CuZrGe in No. 62, (001) slab, 7.3 Å thick film / HISS / density of states N(E) averaged over approximately EF ± 0.2 eV 0.453 states/eV per atom
Ga2In2AgLi2NaS8 in No. 5 / DFT-r2SCAN / average electron effective mass 0.27 m₀
TiZrSb2 in No. 4, (001) slab, 11.0 Å thick film / DFT-PBEsol / work function φ 3.92 eV
SnZr4PN2 in No. 187, O_i[0], 32-atom host supercell / DFT-r2SCAN / largest host-atom relaxation distance 0.221 angstrom
CoSmSb2 in No. 129, (101) slab, 7.8 Å thick film / PET-OMat-S (machine-learned potential) / surface energy γ 0.70 J m-2
Rb8SiGeO8 in No. 1 / DFT-r2SCAN / calculated energy band gap 3.03 eV
Hg2Ag4SiGeS6Te2 in No. 6 / DFT-HSE06 / mixing energy relative to Ag2HgGeS3Te and Ag2HgSiS3Te in the Cm structure 0.727 meV atom⁻¹
Ga12TiY3 in No. 123, N_i[0], 32-atom supercell, elemental reference states / SevenNet-l3i5 (machine-learned potential) / formation energy -0.14 eV